## monolayer MoS2, with one top S in 16 missing, etch step SOCl2(g) → Cl (on 3 Mo) + SOCl (near the surface, with no covalent bond to it) (SOCl2 breaking its S-Cl bond), 1.40 nm² supercell
rev-vdW-DF2//r²SCAN+rVV10 results
remark: not checked against measurements
adsorption energy E<sub>ads</sub> before reaction (negative = exothermic): -0.40 eV

## amorphous SiO2 with 2.1 OSiMe3 and 2.1 OH per nm², etch step (*O)3Si(OH) + HF(g) → (*O)2SiF(OH) + *OH (HF breaking the Si-O back bond), at the Si that starts bonded to O at 1.60, O at 1.61, O at 1.62 and O at 1.65 Å, whose 1.60 Å bond breaks, 1.45 nm² cell
HSE06-D3(BJ)//r²SCAN+rVV10 with a CCSD(T) cluster correction results
remark: not checked against measurements; one patch of a glass that a learned potential made; one site of one small amorphous model
adsorption energy E<sub>ads</sub> before reaction (negative = exothermic): -0.38 eV
ΔE (separated reactants → product): 0.62 eV

## Cl-terminated Si(100)-(2×1), one Cl per dimer atom, etch step (*Si)2SiCl2 + HCl(g) → (*Si)SiCl3 + *SiH (HCl breaking the Si-Si back bond; once the site has reacted with 1 Cl2), surface unit cell of 1.18 nm²
HSE06-D3(BJ)//r²SCAN+rVV10 with a CCSD(T) cluster correction results
remark: not checked against measurements; includes the strain of a crowded layer
E<sub>ads</sub> before reaction (negative = bound): -0.17 eV
ΔE<sub>rxn</sub> (separated reactants → product): -1.15 eV

## GaF<sub>3</sub>(01-12), fivefold site, ligand transfer F* + Si(CH3)4 → CH3* + SiF(CH3)3, which hands CH3 to a top Ga atom (originally bonded to 5 F), surface unit cell of 2.01 nm²
rev-vdW-DF2//r²SCAN+rVV10 results
remark: not checked against measurements
E<sub>ads</sub> before reaction (negative = bound): -0.89 eV
overall reaction energy, separated reactants to separated products: -0.18 eV
energy of the adsorbed product state with respect to the separated reactants: -1.43 eV
E<sub>des</sub>(product): 1.24 eV

## H-capped GaP(001)-2×2, reaction AsH3(g) + H* → AsH2* + H2(g) (exchange with a surface group; the molecule's H atom bonds to the surface group's H atom, and the rest of the molecule stays on the surface) at a surface P atom, one hydrogen atom per dimer, 1.18 nm² surface cell
rev-vdW-DF2//r²SCAN+rVV10 results
remark: not checked against measurements
E<sub>ads</sub> before reaction (negative = bound): -0.25 eV
reaction energy ΔE, separated reactants → separated products: 0.30 eV
pre-desorption reaction energy, from separated reactants to adsorbed products: 0.25 eV
energy required to desorb the gaseous product: 0.05 eV

## chlorine-covered Si(001) with a (2×1) reconstruction, reaction BH3(g) + Cl* → BH2* + HCl(g) (exchange with a surface group; the two bonds swap partners) at a surface Ge atom next to Si, 2.36 nm² surface cell
rev-vdW-DF2//r²SCAN+rVV10 results
remark: not checked against measurements
adsorption energy E<sub>ads</sub> of the reactant (negative = exothermic): -0.33 eV
overall reaction energy ΔE (isolated reactants → isolated products): 0.35 eV
pre-desorption reaction energy E<sub>rxn</sub> (vs. separated reactants): -0.11 eV
ΔE<sub>des</sub> (gaseous product): 0.46 eV

## bare HfO<sub>2</sub>(-111) in the monoclinic phase, reaction MoO2Cl2 → MoO2Cl* + Cl* (dissociative adsorption), surface cell area 1.31 nm²
ωB97M-V//r²SCAN+rVV10 results
remark: not checked against measurements
E<sub>ads</sub> before reaction (negative = bound): -3.10 eV
reaction energy ΔE, separated reactants → product: -3.01 eV
product energy referenced to the separated reactants, at the energetically preferred site found: -3.19 eV

## β-Si3N4(0001) with 6.0 NH2 and 6.0 NH per nm², reaction N-SiH2Cl* + H → N-SiHCl* + H2 (hydrogen abstraction by a radical; following N-H* + SiH2Cl2 → N-SiH2Cl* + HCl; the grafted Si is bonded to one NH of the surface), 1.50 nm² cell
r²SCAN+rVV10 results
remark: not checked against measurements
E<sub>ads</sub> before reaction (negative = bound): -0.11 eV
reaction energy ΔE, separated reactants → separated products: -0.65 eV
pre-desorption reaction energy, from separated reactants to adsorbed products: -0.69 eV
energy required to desorb the gaseous product: 0.05 eV

## hydroxyl-covered α-Al<sub>2</sub>O<sub>3</sub>(0001) surface bearing 15.3 bridging OH groups nm⁻², reaction O-H* + SiMe3(OMe) → O-SiMe3* + MeOH (first ligand exchange), surface cell area 1.37 nm²
HSE06-D3(BJ)//r²SCAN+rVV10 results
remark: not checked against measurements
E<sub>ads</sub> before reaction (negative = bound): -0.80 eV
reaction energy ΔE, separated reactants → separated products: 1.44 eV
overall reaction energy at the best site found, separated reactants to separated products: -0.19 eV
pre-desorption reaction energy, from separated reactants to adsorbed products: 0.75 eV
energy required to desorb the gaseous product: 0.70 eV

## hydroxylated anatase TiO<sub>2</sub>(001) (4.7 terminal OH nm⁻²), reaction O-H* + HfCl4 → O-HfCl3* + HCl (first ligand exchange), surface cell area 1.28 nm²
r²SCAN+rVV10 results
remark: not checked against measurements
E<sub>ads</sub> before reaction (negative = bound): -1.53 eV
reaction energy ΔE, separated reactants → separated products: -0.75 eV
pre-desorption reaction energy, from separated reactants to adsorbed products: -1.10 eV
energy required to desorb the gaseous product: 0.35 eV

## LaF<sub>3</sub>(0001) facet, ligand transfer F* + AlCl(CH3)2 → CH3* + AlFCl(CH3), which hands CH3 to a top La atom (originally bonded to 9 F), surface unit cell of 1.33 nm²
ωB97M-V//r²SCAN+rVV10 results
remark: not checked against measurements
E<sub>ads</sub> before reaction (negative = bound): -1.93 eV
overall reaction energy, separated reactants to separated products: 1.04 eV
energy of the adsorbed product state with respect to the separated reactants: 0.24 eV
E<sub>des</sub>(product): 0.79 eV

## amorphous InGaZnO4 with 6.9 OH per nm², reaction O-AlMe(OiPr)* + H2O → O-Al(OH)(OiPr)* + CH4 (co-reactant's ligand exchange; following O-H* + AlMe2(OiPr) → O-AlMe(OiPr)* + CH4; the grafted Al is bonded to two O of the surface), 1.16 nm² cell
r²SCAN+rVV10 results
remark: not checked against measurements; one patch of a glass that a learned potential made
E<sub>ads</sub> before reaction (negative = bound): -0.93 eV
reaction energy ΔE, separated reactants → separated products: -1.45 eV
pre-desorption reaction energy, from separated reactants to adsorbed products: -1.63 eV
energy required to desorb the gaseous product: 0.18 eV